Formula	System	Functional	Remark	Result
hydroxylated alpha-phase Al₂O₃ (0001) with 15.3 × 10¹⁴ bridging OH groups per cm²	C atom (in a molecule with no bond to the surface; bonded to 2 H, O and C) of intact adsorbed BuOH, coverage 0.73 per nm²	r²SCAN on r²SCAN+rVV10 geometries	-	Q_Bader of C (ground state) 0.58 e; Bader charge on C in the core-hole state, including the charge of the hole -0.54 e; gain in QTAIM electron population of the adsorbate due to the core hole (exaggerates the charge transfer) 0.08
initially bare ZrN(100), after adsorbing 1.2 F per nm²	reaction HF(g) → F(surface) + 1/2 H2(g), 0.84 nm² cell	RPBE//r²SCAN+rVV10	not checked against measurements	integral reaction energy at this coverage, averaged from zero coverage -2.04 eV
single Rh adatom at an A step (with a square microfacet) of Ag(111)	-	RPBE	the adatom is metastable, as it's lower once it enters or rearranges the surface	adsorption energy difference between the foot of the step and the terrace (step minus terrace, negative if the step is favored) -0.818 eV
Ge–Ge oxidation by H₂SO₅(aq) in the GeH(OH)₂-GeH₃ cluster model of Ge	3 further explicit waters, etchant at 1 mol/L, its parts already together, multistep oxidation	ωB97M-V/SMD//B3LYP-D4	this method missed its lab check	reactant complex (RC) electronic energy relative to infinitely separated reactants -50.0 kJ/mol; electronic energy of the first transition state (Ge-O bond formation) relative to the separated reactants -13.6 kJ/mol; electronic energy of INT1 (adduct) relative to the isolated reactants -25.5 kJ/mol; electronic energy of the second saddle point (H transfer) relative to the separated-reactant asymptote -18.8 kJ/mol; relative electronic energy of the second intermediate (adduct, separated reactants set to zero) -37.1 kJ/mol; ΔE_elec of the product complex vs. separated reactants -443.2 kJ/mol